Computed values

Q: What does r²SCAN+rVV10 give for the Wulff shape of monoclinic (P21/c) Hf0.5Zr0.5O2 (with water at a chemical potential of -1.0 eV from a free molecule's energy at 0 K, built from the faces (-101), (-111), (001), (010), (011), (100), (101), (110), (111)) (remark: not checked against measurements)?
A: The (101) facet area fraction is 1 %.